Computed values

CdInPS in R3m by r2SCAN -> bulk modulus 65 GPa
Mn3Pb in No. 99 by HSE06 -> transverse speed of sound in a polycrystal 2.139 km/s, elastic Debye temperature 261.6 K
Cs2NaGaCl6 in Fm-3m by r2SCAN -> mean lattice thermal conductivity at 300 K 0.780 W/(m K), mean lattice thermal conductivity at 300 K with a single isotope of each element 0.782 W/(m K)
B5As2P3 in No. 160 by GFN1-xTB (tight binding) -> shear modulus (Hill average) 132.7 GPa, Young's modulus (Hill average) 312.3 GPa, elastic constant C11 353.4 GPa, elastic constant C12 73.37 GPa, elastic constant C13 56.42 GPa, elastic constant C33 368.5 GPa
zirconium disulfide in No. 166, at 0.5 GPa by rev-vdW-DF2 -> lowest optical phonon at the zone centre (negative if imaginary) 150.6 cm⁻¹
Sc3InN4 in C2/m by HSE06 -> calculated band gap 2.0 eV
γ''-NbNi3 in I4/mmm, -1% uniaxial strain along [001] by MS-PBEl -> calculated band gap 0.0 eV
ordered Zn0.5Cd0.5S0.25Se0.5Te0.25 in No. 8 by HSE06 -> volume 26 Å³/atom
HfSnSe2Te2 in No. 164, -1.2% uniaxial strain along [0001] by rVV10 -> lowest optical phonon at the zone centre (negative if imaginary) 23.64 cm⁻¹
Al4P2AsSb in R3m by r2SCAN (remark: doubtful) -> lattice thermal conductivity along the c axis at 300 K 18.91 W/(m K)
K3InI4 in No. 139, +2% uniaxial strain along [100] by mTASK -> calculated smallest direct gap 3.854 eV
CrIr5 in No. 65 by HSEsol -> volume 14 Å³/atom
BaMgZnSe3 in No. 63 by PBEsol -> static dielectric constant 15
MgMnNi2C in P4/mmm by LDA (remark: not the ground state) -> formation energy -0.1 eV/atom
VFe3 in No. 221, +1% uniaxial strain along [111], other dimensions held by r2SCAN (remark: doubtful; without LO-TO splitting) -> highest zone-center phonon frequency 326 cm-1
TiNbAl2 in No. 123 by LDA -> formation energy -0.4 eV/atom